ωB97X-D3(BJ) run on TS of the protolysis GeH4(g) + HN(CH3)2(g) → GeH3N(CH3)2(g) + H2(g), singlet pathway finished: Ge···H separation in the bond undergoing cleavage = 2.13 angstrom, Ge-H Mayer bond order (breaking bond) = 0.41, H···N separation in the bond undergoing cleavage = 1.18 angstrom, H-N Mayer bond order (breaking bond) = 0.51, length of the developing germanium–nitrogen bond = 1.98 angstrom, forming-bond Ge-N Mayer BO = 0.64